Simulation summary

crystal; space group; case; method; remark; E_form [eV]
Ca3Cu4; R-3; neutral native Ca interstitial (Ca_i), 28-atom simulation cell, Cu-rich chemical potentials; r²SCAN; doubtful: it includes the strain energy of another functional's geometry; 0.87